ordered Sr₀.₅Ca₀.₅Mg₂O₃ (C2/m, #12), +1.5% (001) biaxial strain, out-of-plane dimension fixed by HSE06 → mean distance to the nearest neighbour 2.122 Å, shortest distance from Ca to its first shell of neighbours 2.634 Å, longest distance from Ca to its first shell of neighbours 2.671 Å
NiAs-type TiSb (P63/mmc) by HSE06 (remark: doubtful) → mean Fermi velocity 3.177 10⁵ m/s